DFT results

PBEsol+SOC predicts that cubic WO3 (+1.2% (111) biaxial strain) has a strain-induced change in total energy of 3.716 meV/atom and an avg. in-plane stress (+ = tension) of 3.613 GPa.
LDA gives CuPt-ordered Ga2AsSb (+3% (0001) biaxial strain) a DOS within ~0.2 eV of E_F of 0.049 states/eV per atom, a strain-induced change in total energy of 18.45 meV/atom and an avg. in-plane stress (+ = tension) of 3.687 GPa.
HSE06 gives RuLaBa2O6 (space group R-3) (uniaxial strain ∥ [11-20]: +1%) (remark: not the ground state) a computed bandgap of 2.21 eV.
PBEsol gives ZrTiN2 (space group C2/m) (remark: doubtful: it relaxed to a cell whose proportions differ from the given one's by over 8%) a DOS within ~0.4 eV of E_F of 0.383 states/eV per atom and a Γ-point frequency of the computational cell's topmost phonon branch of 549.0 cm⁻¹.
LDA (VWN)+SOC gives TaZr2B6 (space group P6/mmm) a DOS within ~0.2 eV of E_F of 0.199 states/eV per atom.
WC predicts that Au3Ge (space group Pm-3m) (remark: doubtful) has an average v_F of 9.185 10⁵ m/s.
HSE06 gives Li2MgZnSb2 (space group P-4m2) (remark: without LO-TO splitting) a highest optical phonon frequency at Γ of 350 cm⁻¹.
PBEsol predicts that V2CAl (space group R-3m) (on the lattice of V2CSn) has a ρλ figure of merit for basal-plane transport of 10.63 10⁻¹⁶ Ω m² and a (ρλ)_c of 10.07 10⁻¹⁶ Ω m².